{"formula": "TiI4/Al3Ti(110) (Al termination, CH3 precoverage 7.1 nm⁻²)", "case": "1.4 nm² cell", "xc": "rev-vdW-DF2", "remark": "this method missed its lab check on clean surfaces; the layer has a lower arrangement that the search missed; the search may have missed a lower arrangement of the layer; the layer is metastable; it binds differently on the clean surface", "change in adsorption energy from the clean surface (positive if weaker) [eV]": 2.00}
{"formula": "SiH3SiHSiH3 adsorbed on Ru/Si-terminated CsCl-type RuSi(110) precovered with 3.1 PF3 per nm²", "case": "0.97 nm² cell", "xc": "rev-vdW-DF2", "remark": "an adsorbate has partly split; an adsorbed state may be short-lived", "net Bader charge on the adsorbate [e]": 0.47, "work function change on adsorption [eV]": -0.07, "highest harmonic wavenumber of the adsorbate [cm-1]": 2182}
{"formula": "GaN (gallium nitride)", "case": "F-Be pair (F_N–Be_Ga), net spin 1 μB at charge 0 and 0 μB at charge -1", "xc": "DFT (r2SCAN)", "remark": "one charge is never the lowest (negative U); from an extrapolated curve; such barriers missed their lab check, and real ones can be far lower", "classical capture barrier from the configuration-coordinate curves (hole capture at charge -1) [eV]": 0.40}
{"formula": "bare tetragonal SrTiO3(001), TiO2-ended", "case": "ordered monolayer of the phosphonic acid C8H19O3P (R-PO(OH)2 → RPO3H* + H*, R = octyl, H* on a surface anion)", "xc": "r2SCAN+rVV10 on rev-vdW-DF2 geometries", "remark": "not checked against measurements; a small difference, which magnifies errors", "reaction energy per added molecule (on going from 2.20 to 3.30 per nm², negative if favourable) [eV]": -4.3}
{"formula": "single Mn adatom at an A step (with a square microfacet) of Al(111)", "xc": "transition-state theory on r2SCAN+rVV10", "remark": "this method missed its lab check on barriers; the adatom is metastable, as it's lower once it enters or rearranges the surface; the prefactor is assumed, and may be tenfold off; only a scale, as the barrier is under 3 kT", "rate per path of descending the step by exchange (25 °C) [s⁻¹]": 9.5e+11, "rate per path of descending the step by exchange (100 °C) [s⁻¹]": 1.1e+12, "rate per path of descending the step by exchange (250 °C) [s⁻¹]": 1.4e+12, "rate per path of descending the step by exchange (400 °C) [s⁻¹]": 1.5e+12}
{"formula": "P-4m2 Si3Ge with 2.5×10²⁰ Ga atoms/cm³ occupying 0.694% of the Si positions", "case": "ordered alloy, periodic array of neutral dopants, site beside 2 Si and 2 Ge, at the undoped r2SCAN lattice, site symmetry mm2, no spin-orbit coupling", "xc": "DFT (r2SCAN)", "remark": "the same calculation in HSE06 missed its lab check; another form is close in energy, and other methods may prefer it", "calculated change in the band gap (undoped host with as many holes in jellium) [eV]": 0.005, "optical effective mass (undoped host with as many holes in jellium) [m_e]": 0.317, "unscreened plasma energy (undoped host with as many holes in jellium) [eV]": 1.04}
{"formula": "N vacancy near the Si3N4-on-Si(001) interface after F addition to the defect", "case": "2.1 Å into the amorphous Si3N4 from interface 1", "xc": "DFT (r2SCAN)", "remark": "one site in one model; includes a wider rearrangement of the stack; the defect moves or rebonds away from this site; not checked against measurements", "binding energy (positive if bound) relative to interstitial F 4.5 Å into the amorphous Si3N4 (Fermi level at mid-gap of Si) [eV]": 4.38, "binding energy (positive if bound) relative to interstitial F 4.5 Å into the amorphous Si3N4 (Fermi level at the CBM of Si) [eV]": 4.00}
{"formula": "N vacancy in the near-interface region of SiO2 on polar-face GaN", "case": "3.2 Å into the GaN from interface 2, the N face, (000-1), of GaN against SiO2, at a site bonded to 4 Ga", "xc": "hybrid DFT (HSE06)", "remark": "one site in one model; a metastable level; this method missed its lab check", "transition level above valence band of GaN (+1/0) [eV]": 3.03, "transition level below conduction band of GaN (+1/0) [eV]": 0.18, "transition level above valence band of amorphous SiO2 (+1/0) [eV]": 4.10, "transition level below conduction band of amorphous SiO2 (+1/0) [eV]": 3.37, "transition level above valence band of GaN (0/-1) [eV]": 2.92, "transition level below conduction band of GaN (0/-1) [eV]": 0.29}